First-principles data

1. ScTi2Ga2 (space group P4/mbm): DFT-r2SCAN (remark: With all its spins parallel, the crystal lies 39 meV per spin above this order in r2SCAN, which is far more than in the model. So its spins don't follow the model, and none of these values can be relied on) θCW 963 K
2. AsRu5Sc6 (space group Immm, #71): DFT-r2SCAN V/N 16.6 Å^3/atom
3. sodium indate (space group R-3m, #166): DFT-r2SCAN magnitude of the In quadrupole coupling constant 84.0 MHz, max. NQR freq. (In) 14.0 MHz, O-site Vzz -2.18 ×10²¹ V/m², (Vxx − Vyy)/Vzz at the O site 0.00, magnitude of the O quadrupole coupling constant 1.35 MHz, max. NQR freq. (O) 0.406 MHz
4. Ca2Cu5Ni5 (space group Pmmm, #47): DFT-r2SCAN logarithmic volume derivative of the magnetic moment 4.65, bulk modulus 123 GPa
5. As3AuTe4 (space group I4/mmm, #139): r2SCAN+rVV10 E_f 0.07 eV/atom
6. Ba4Bi2O (space group I4mm, #107): r2SCAN shifted to the HSE06 gap + spin-orbit coupling calculated absorption onset relative to the band gap 0.15 eV, direct absorption onset at α = 10 μm⁻¹ 1.69 eV, optical absorption coefficient for vertical transitions at a wavelength of 589 nm 24 per μm, ideal solar cell efficiency η (thickness L = 0.5 μm, direct absorption) 15.7 %
7. Ca9In4N (space group I4/m, #87): DFT-r2SCAN elastic constant C16 -0.2 GPa
8. Al5LaPd3 (space group Cmcm, #63): DFT-r2SCAN ρλ product along the least favorable axis 31.8 ×10⁻¹⁶ Ω m²